First-principles data

* monoclinic HfO2 (space group P21/c), C on O's site next to La on Hf's site, on the O site with 4 Hf neighbours at a mean 2.20 Å, net spin 0 μB at charge -1 and 1 μB at charge -2, in a metastable form at charge -1: HSE (remark: a lower electronic state was found) configuration-coordinate difference ΔQ between the q = -1 and q = -2 equilibrium geometries 2.59 amu^½ Å, ΔR_max between charge states -1 and -2 0.16 Å
* GaAs, Au dopant on a Ga site, total magnetization (μB): 3 for q = +1, 2 for q = 0: HISS (remark: the spin is unsure) configuration-coordinate difference ΔQ between the q = +1 and q = 0 equilibrium geometries 2.82 amu^½ Å, ΔR_max between charge states +1 and 0 0.12 Å
* rhombohedral LaAlO3 (space group R-3c), vanadium (V, which isn't a vacancy) on Al's site, net spin 1 μB at charge +1 and 2 μB at charge 0: HSE configuration-coordinate difference ΔQ between the q = +1 and q = 0 equilibrium geometries 1.99 amu^½ Å, ΔR_max between charge states +1 and 0 0.12 Å
* alpha-quartz SiO2 (space group P3221), Ag dopant on a Si site, total magnetization (μB): 1 for q = 0, 0 for q = -1: HISS configuration-coordinate difference ΔQ between the q = 0 and q = -1 equilibrium geometries 11.97 amu^½ Å, ΔR_max between charge states 0 and -1 0.82 Å
* InP, Nb dopant on an In site, total magnetization (μB): 0 for q = +2, 1 for q = +1: r²SCAN configuration-coordinate difference ΔQ between the q = +2 and q = +1 equilibrium geometries 1.37 amu^½ Å, ΔR_max between charge states +2 and +1 0.05 Å
* C (space group Fd-3m), Sn on C's site next to interstitial H, net spin 1 μB at charge 0 and 0 μB at charge -1: r²SCAN (remark: the pair isn't bound at some charges) configuration-coordinate difference ΔQ between the q = 0 and q = -1 equilibrium geometries 0.78 amu^½ Å, ΔR_max between charge states 0 and -1 0.21 Å
* zinc-blende GaP (space group F-43m), Ag on Ga's site, net spin 1 μB at charge -1 and 0 μB at charge -2: r²SCAN configuration-coordinate difference ΔQ between the q = -1 and q = -2 equilibrium geometries 1.59 amu^½ Å, ΔR_max between charge states -1 and -2 0.06 Å
* N on O's site near the interface of amorphous SiO2 on amorphous InGaZnO4, 2.5 Å into the amorphous InGaZnO4 from interface 1, at a site bonded to 1 Ga + 1 In + 1 Zn: HSE (remark: one site in one model; a metastable level; the glass itself may hold the carrier; a nearby site is lower; a lower state of another sort isn't counted; includes a wider rearrangement of the stack; not converged with the cell's size; an unsure charge correction; its depth differs with its charge; this method missed its lab check; includes rebonding) configuration-coordinate difference ΔQ between the +5 and +4 charge states 28.3 amu^½ Å
* bixbyite In2O3 (space group Ia-3), Ga on In's site next to a vacancy of In, on the In site with 6 O neighbours at a mean 2.19 Å and the In site with 6 O neighbours at a mean 2.19 Å, net spin 2 μB at charge +1 and 1 μB at charge 0: HSE (remark: the same atoms are lower as another defect) configuration-coordinate difference ΔQ between the q = +1 and q = 0 equilibrium geometries 2.94 amu^½ Å, ΔR_max between charge states +1 and 0 0.17 Å
* O_i near the SiO2/Si0.5Ge0.5(001) interface, Si0.5Ge0.5 strained to Si, depth 0.1 Å in Si0.5Ge0.5 (interface 1), 2-fold Si coordination for q = 0, 2-fold for q = -2: HSE (remark: one site in one model; one charge is only metastable; its rebonding leaves an atom further out short of a bond; this method missed its lab check; includes rebonding) configuration-coordinate difference ΔQ between the 0 and -2 charge states 16.1 amu^½ Å
* GaN, vacancy–Zn complex (V(Ga)–Zn(Ga)), total magnetization (μB): 1 for q = +1, 0 for q = 0: HSE (remark: the same atoms are lower as another defect) configuration-coordinate difference ΔQ between the q = +1 and q = 0 equilibrium geometries 1.86 amu^½ Å, ΔR_max between charge states +1 and 0 0.14 Å
* interstitial-type O defect near the interface of a monoclinic HfO2(001) layer on non-crystalline SiO2, depth of 5.5 Å in amorphous SiO2 from interface 1, 1 O neighbor(s) in charge state +2, 2 Si neighbor(s) in charge state -2: HSE (remark: one site in one model; includes a wider rearrangement of the stack; the defect moves or rebonds away from this site; not converged with the cell's size; its depth differs with its charge; this method missed its lab check; includes rebonding) configuration-coordinate difference ΔQ between the +2 and -2 charge states 23.5 amu^½ Å
* zinc-blende ZnSe (space group F-43m), Pb on Zn's site, net spin 0 μB at charge +2 and 1 μB at charge +1: HISS configuration-coordinate difference ΔQ between the q = +2 and q = +1 equilibrium geometries 2.77 amu^½ Å, ΔR_max between charge states +2 and +1 0.12 Å
* diamond cubic Si (space group Fd-3m), C on Si's site next to Sb on Si's site, net spin 0 μB at charge +1 and 1 μB at charge 0: r²SCAN (remark: the pair isn't bound at some charges) configuration-coordinate difference ΔQ between the q = +1 and q = 0 equilibrium geometries 1.96 amu^½ Å, ΔR_max between charge states +1 and 0 0.31 Å
* O interstitial near the amorphous ZrO2/amorphous Al2O3 interface, inside the amorphous Al2O3 film, 4.9 Å off interface 1, +2 state bonded to 2 aluminum and 1 oxygen, -2 state bonded to 4 aluminum: HSE (remark: one site in one model; the glass itself may hold the carrier; not converged with the cell's size; this method missed its lab check; includes rebonding) configuration-coordinate difference ΔQ between the +2 and +1 charge states 8.7 amu^½ Å
* zinc-blende ZnS, Co dopant on a Zn site, total magnetization (μB): 3 for q = 0, 2 for q = -1: HISS configuration-coordinate difference ΔQ between the q = 0 and q = -1 equilibrium geometries 1.91 amu^½ Å, ΔR_max between charge states 0 and -1 0.13 Å